Calculated properties

Task: estimate the HSE06 result for the complex formed by a La dopant on an Al site and an Y dopant on an Al site (LaAl–YAl) in α-Al₂O₃ [R3̄c, #167] (charge +1, spin 1/2, about C1 symmetry, nucleus: Al with 6 O at 1.84 to 1.97 Å, 1.87 Å from the atom with the most spin).
Answer: ²⁷Al nuclear quadrupole coupling constant (NQCC) 2.21 MHz, asymmetry parameter of the electric-field-gradient (EFG) tensor 0.36, net spin within the atom's Voronoi cell -0.005 electrons, s-projected spin magnetization within the atom's PAW sphere -0.001 electrons, site-projected net spin of p character (PAW sphere) -0.003 electrons and integrated d spin density inside the atomic PAW sphere -0.001 electrons

Task: estimate the PBEsol on HSE06 geometries result for the complex formed by a C dopant on a N site and a Mg dopant on an Al site (CN–MgAl) in wurtzite AlN (charge -1, spin 1/2, about C3v symmetry, nucleus: Al with 4 N at 1.90 to 1.93 Å, 2.82 Å from the atom with the most spin).
Answer: ²⁷Al nuclear quadrupole coupling constant (NQCC) 3.89 MHz and net spin within the atom's Voronoi cell 0.006 electrons